a single N adatom on monolayer 1T-HfS2 by r²SCAN+rVV10 (remark: this method missed its lab check on barriers; the adatom is metastable, as it's lower once it enters or rearranges the surface; it may sink or react before it hops; may depend on the cell and k-mesh) → adatom migration barrier for hopping in the most favourable direction 1.314 eV
inverse spinel dizinc stannate (space group P4_122), Ar interstitial (Ar_i) by r²SCAN with HSE06 band edges (remark: the carriers may be the host's own; a lower state may be missing; the guest may have taken a host atom's site; the host's gap may be too narrow; the carriers probably lie mostly on the host's atoms) → E(+2/0) - E_VBM 1.58 eV, E_CBM - E(+2/0) 1.69 eV
Ru (elemental ruthenium) (space group P6_3/mmc), pair of off-center substitutional F atoms on Ru sites, supercell with 96 lattice sites by RPBE on rescaled r²SCAN geometries (remark: the same calculation in r2SCAN missed its lab check on indium's pairs in Cu and Ag; may include binding to the vacancy beside F; the two sharing one site, which wasn't tried, may be lower) → binding energy Eb in the most energetically favorable arrangement identified (positive values indicate attraction) 1.464 eV
alpha-aluminum(III) oxide (space group R-3c), Re replacing Al (ReAl), defect charge +1, spin magnetic moment 3 μB by HSE06 (partly with r²SCAN force constants) + T-matrix (remark: not checked against measurements; the defect's scattering is probably a little low; a charged defect's resonance can depend on the cell's size; leaves out scattering by the defect's spin or reorientation) → lowest frequency of resonant phonon scattering, identified from phase shifts, sharp or broad 4.3 THz
hydroxylated monoclinic ZrO2(001) with 7.5×10¹⁴ cm⁻² bridging OH groups, reaction O-H* + O-HfCl3* → (O)2HfCl2* + HCl (later ligand exchange; following O-H* + HfCl4 → O-HfCl3* + HCl; the grafted Hf is bonded to two O and one OH of the surface), 1.07 nm² surface cell by r²SCAN+rVV10 (remark: this method missed its lab check on barriers; a lower path may exist; the path ends above the lowest product, and the step's own rise may be far lower; the saddle may be that of another motion) → overall energy barrier including desorption (largest rise from any state to a later one) 2.34 eV
Si diffusion along the Σ3 (111)[1-10] symmetric tilt grain boundary in fcc Al by RPBE (remark: the same calculation in r2SCAN missed its lab check) → ΔE_sub of Si relative to the most stable Si state there 0.00 eV, ΔE(Si_Al–V_Al) vs. the lowest-energy Si configuration there 0.53 eV, relative energy of the Si interstitial or interstitialcy, referenced to the most stable Si state there 1.78 eV
hydroxylated hexagonal La2O3(0001), with 10.0 OH per nm², reaction O-AlEt2* + H2O → O-AlEt(OH)* + C2H6 (co-reactant's ligand exchange; following O-H* + AlEt3 → O-AlEt2* + C2H6; the grafted Al is bonded to one O and one OH of the surface), 1.20 nm² cell by RPBE//r²SCAN+rVV10 (remark: r2SCAN+rVV10 missed its lab check on barriers; a higher saddle may lie on the way; the barrier may be largely the molecule's release from another site; the saddle covers only a later part of the step; the saddle covers only part of the step) → energy barrier of the reverse surface reaction, from adsorbed products 2.40 eV
aqueous cleavage of the Hf-O bond of Hf(OH)3-OTi(OH)3 (a cluster model of doped or mixed HfO2) by acid hydrolysis with H3O⁺, explicit solvation by 3 extra waters, 1 molar etchant, hydrolytic mechanism by ωB97M-V/SMD//B3LYP-D4 (remark: this method missed its lab check; the change with temperature is unreliable; the metal has fewer neighbors than in many solids, so may react far more easily than its film; the metal may hold too few waters; ωB97M-V's barriers on metals are below measured ones; forms with a further bridge, which can be much lower, were left out) → Gibbs free energy of activation ΔG‡ at 80 °C for the greatest climb from the reactants or any previously reached minimum 63.1 kJ/mol, log10 of the reaction rate per bond in 1/s from the Eyring equation at 80 °C with 1 M etchant 3.5, Gibbs free energy of activation ΔG‡ at 160 °C for the greatest climb from the reactants or any previously reached minimum 65.6 kJ/mol, log10 of the reaction rate per bond in 1/s from the Eyring equation at 160 °C with 1 M etchant 5.0
3C-SiC(001)-2×1 with H on all other surface sites, reaction SiH2Cl2(g) → SiHCl2* + H* (dissociative adsorption) at the two atoms of one dimer (bare Si and bare Si), 1.52 nm² surface cell by HSE06-D3(BJ)//r²SCAN+rVV10 (remark: not checked against measurements) → adsorption energy before reaction (negative if bound) -0.74 eV, energy of reaction, from isolated reactants to product -3.48 eV
Si dangling bond (three O back bonds) near the interface of SiO2 with the polar faces of 4H-SiC, 4.6 Å into the amorphous SiO2 from interface 1, the Si face, (0001), of 4H-SiC against SiO2, total charge 0, reaction: Si• + H2S → Si-SH + H by HISS (remark: one path at one site in one model; an end point may not be fully relaxed; the path dips below its start; not checked against measurements) → initial-state energy relative to the isolated neutral dangling bond and gas-phase H2S 0.25 eV
amorphous In-Ga-Zn oxide (In:Ga:Zn = 1:1:4), O atom (bonded to 2 In and 2 Zn; 3.00 Å from the defect) (the lower in coupling of 2 such) at an O vacancy holding one H (charge +1; as H on metal; the missing O was bonded to 2 In and 2 Zn; nearest metals In at 1.9 Å, Zn at 2.0 Å, Zn at 2.2 Å, In at 3.0 Å and Ga at 3.0 Å) by r2SCAN (remark: such values missed their lab check; a learned potential made the glass) → ¹⁷O QCC (C_Q) -4.08 MHz, asymmetry ηQ of the quadrupole coupling tensor 0.62
Si (elemental silicon), B-C pair (B_Si–C_i), spin state with total moment 0 μB for defect charge +1 and 1 μB for defect charge 0 by HISS (remark: one vibration describes it poorly; such values missed their lab check) → SHR in charge state +1, from the geometry of charge state 0 5.1, effective harmonic phonon energy of the q = +1 potential energy curve in the +1/0 configuration coordinate diagram 47 meV, effective harmonic phonon energy of the q = 0 potential energy curve in the +1/0 configuration coordinate diagram 48 meV